Computed values

Crystal & Space group & Theory & Remark & Result & observed \\
\hline
Li$_6$CuF$_{12}$ & R$\bar{3}$ & DFT (r2SCAN) & - & on-site magnetic moment m_Cu -0.06 μ_B & - \\
Co2MgTi & Fm-3m & DFT (r2SCAN) & - & interband ε$_2$ at 3 eV 21; interband ε$_2$ at 5 eV 5.9 & - \\
La$_2$Rh$_4$GaSn$_3$ & P$\bar{4}$m2 & DFT (r2SCAN) & - & enthalpy of formation -0.81 eV/atom & - \\
Sr2MnRh4Ge3 & P-4m2 & DFT (r2SCAN) & metallic, and in good metals electrons carry most of the heat & B/G ratio 2.44; speed of sound (longitudinal) 4.82 km s⁻¹; transverse sound velocity 2.48 km s⁻¹; Debye sound velocity v$_D$ 2.78 km s⁻¹; T$_D$ 312 K; amorphous limit of the lattice thermal conductivity 0.77 W/m·K & - \\
orthorhombic copper germanate & - & DFT (r2SCAN) & - & effective mass of electrons in the layer plane 2.7 m_0; n-type DOS effective mass 12 m_0; N$_c$ at 300 K 1e+21 cm⁻³; splitting between the lowest CB and the next like-spin CB 0.00 eV; m$_h$* 4.5 m_0; in-plane hole effective mass 4.0 m_0 & - \\
C19H14O4 & P-1 & r2SCAN+rVV10 & - & electron effective mass 15.00 m_0 & - \\
C$_{12}$H$_{13}$BF$_2$O$_4$ & P$\bar{1}$ & r2SCAN+rVV10 & - & electron effective mass 19.00 m_0 & - \\
YIn & Pnma & DFT (r2SCAN) & - & Y 4d PDOS at E$_F$ (states/eV/Y atom) 0.76; In 5s PDOS at E$_F$ (states/eV/In atom) 0.027; In 5p PDOS at E$_F$ (states/eV/In atom) 0.22 & - \\
ScHfTe$_4$ & P2/m & r2SCAN+rVV10 & - & Re ε$_r$ at 633 nm wavelength 5.0; imaginary relative permittivity (2nk) at 633 nm 14 & - \\
Y$_2$Pd$_4$Ga$_3$Al & P$\bar{4}$m2 & DFT (r2SCAN) & - & bandwidth of hyperbolic dispersion 0.00 eV; average interband dielectric loss factor ε″ over the 800–2500 nm band 41 & - \\
Bi$_2$MoO$_6$ & Pbca & DFT (r2SCAN) & - & calculated band gap E$_g$ 0.48 eV & Bi2MoO6 (Pca21): optical gap 2.66 eV (powder, microspheres, Tauc plot) \\
Cs$_2$TaBr$_4$F$_2$ & C2/m & r2SCAN+rVV10 & - & E$_{hull}$ 22 meV per atom; cohesive energy E$_c$ 4.13 eV/atom; density 4.67 g/cc; energy of formation including the spin-orbit interaction -2.176 eV/atom & - \\
LaSc$_2$O$_2$N & P$\bar{3}$m1 & DFT (r2SCAN) & - & absolute value of eQV_zz/h at the scandium nucleus 5.86 MHz; maximum scandium nuclear quadrupole resonance (NQR) frequency 1.26 MHz; zz component of the O electric-field-gradient tensor in its principal axis system -0.23 ×10²¹ V/m²; asymmetry parameter of the electric field gradient at O 0.00; absolute value of eQV_zz/h at the oxygen nucleus 0.141 MHz; maximum oxygen nuclear quadrupole resonance (NQR) frequency 0.042 MHz & - \\
AgAuF$_3$ & P2$_1$/c & r2SCAN shifted to the HSE06 gap & - & calculated absorption onset relative to the band gap 0.19 eV; direct absorption onset at α = 10 μm⁻¹ 2.39 eV; direct absorption coefficient at 589 nm 0.00 per μm; theoretical maximum power conversion efficiency of a 0.5 μm thick solar cell from direct absorption 15.8 % & - \\
K$_2$CoS$_2$ & Ibam & r2SCAN+rVV10 & - & calculated band gap E$_g$ 1.58 eV & - \\
Sr3Au2Al4 & C2/m & DFT (r2SCAN) & - & enthalpy of formation -0.50 eV/atom & - \\
ScHfZnGa & P4mm & DFT (r2SCAN) & - & magnetic polarization J 0.013 T; P(E$_F$) 9 % & - \\
Ba$_2$PtAu$_6$Zn & C2/m & DFT (r2SCAN) & - & bulk resistivity times mean free path along the axis where the product is largest 32.8 ×10⁻¹⁶ Ω m² & - \\
Na$_3$LaHo$_2$Se$_6$ & C2/m & r2SCAN+rVV10 & - & La 5d electron count per atom (filled states) 1.8; La 4f electron count per atom (filled states) 0.2; DOS-weighted average of E − E$_{VBM}$ over occupied La 4f states -0.92 eV; Ho 5d electron count per atom (filled states) 1.8; Se 4p electron count per atom (filled states) 4.9; DOS-weighted average of E − E$_{VBM}$ over occupied Se 4p states -1.51 eV & - \\
InTi4Te8 & R3m & hybrid DFT (HSE06) & - & calculated band gap E$_g$ 0.66 eV & - \\
YOsGeSi & P2$_1$/m & DFT (r2SCAN) & - & N(E$_F$) 0.31 per eV per atom & - \\
LaPt$_5$Ga$_2$ & Immm & DFT (r2SCAN) & - & unscreened intraband plasma energy 4.14 eV; lowest principal unscreened plasma frequency 3.15 eV; energy of the lowest-lying plasmon 13.26 eV; solar absorptance of an opaque sample 41 %; VLT (10 nm film) 18 %; bandwidth of hyperbolic dispersion 0.00 eV & - \\
CuIn5S8 & C2 & DFT (r2SCAN) & - & Cu 3d electron count per atom (filled states) 9.7; DOS-weighted average of E − E$_{VBM}$ over occupied Cu 3d states -1.16 eV; In 5s electron count per atom (filled states) 1.0; DOS-weighted average of E − E$_{VBM}$ over occupied In 5s states -6.99 eV; In 5p electron count per atom (filled states) 1.5; S 3p electron count per atom (filled states) 4.7 & - \\
LaRh2GaAs & P4/nmm & DFT (r2SCAN) & - & average net Bader charge per La atom 1.59 e; average net Bader charge per Rh atom -0.71 e; average net Bader charge per Ga atom 0.20 e; average net Bader charge per As atom -0.37 e & - \\
LaRuSn$_3$ & Pm$\bar{3}$n & DFT (r2SCAN) & - & optical reflectivity R at 450 nm 48 %; optical reflectivity R at 550 nm 53 %; optical reflectivity R at 633 nm 57 %; optical reflectivity R at 650 nm 57 % & - \\
YSbTe & P4/nmm & r2SCAN+rVV10 & metallic, and in good metals electrons carry most of the heat & B/G ratio 2.05; speed of sound (longitudinal) 4.06 km s⁻¹; transverse sound velocity 2.21 km s⁻¹; Debye sound velocity v$_D$ 2.46 km s⁻¹; T$_D$ 242 K; amorphous limit of the lattice thermal conductivity 0.51 W/m·K & - \\
Pt$_3$Au & R$\bar{3}$m & DFT (r2SCAN) & - & bulk resistivity times mean free path along the axis where the product is largest 9.95 ×10⁻¹⁶ Ω m² & - \\
Rh$_5$Al & Cmmm & DFT (r2SCAN) & - & unscreened intraband plasma energy 4.81 eV; lowest principal unscreened plasma frequency 3.41 eV; energy of the lowest-lying plasmon 22.48 eV; localized surface plasmon resonance quality factor −ε$_1$/ε$_2$ at 633 nm 0.61; solar absorptance of an opaque sample 25 %; VLT (10 nm film) 13 % & - \\
C$_{13}$H$_{16}$N$_4$O$_2$ & P$\bar{1}$ & r2SCAN+rVV10 & - & average Bader volume of C 9.0 Å^3; average Bader volume of H 5.4 Å^3; average Bader volume of O 16.4 Å^3; average Bader volume of N 15.0 Å^3 & - \\
C6H16Cl6N4O4Re & P-1 & r2SCAN+rVV10 & - & B/G ratio 2.34; speed of sound (longitudinal) 3.48 km s⁻¹; transverse sound velocity 1.82 km s⁻¹; Debye sound velocity v$_D$ 2.04 km s⁻¹; T$_D$ 269 K; amorphous limit of the lattice thermal conductivity 0.78 W/m·K & - \\
dicalcium germanide & Fm$\bar{3}$m & DFT (r2SCAN) & - & E$_{hull}$ 0.0 meV per atom; cohesive energy E$_c$ 3.41 eV/atom; density 2.75 g/cc & - \\
BaRh$_2$GaSn & I4mm & DFT (r2SCAN) & - & unscreened intraband plasma energy 3.58 eV; lowest principal unscreened plasma frequency 2.92 eV; energy of the lowest-lying plasmon 11.73 eV; solar absorptance of an opaque sample 46 %; VLT (10 nm film) 29 %; bandwidth of hyperbolic dispersion 0.00 eV & - \\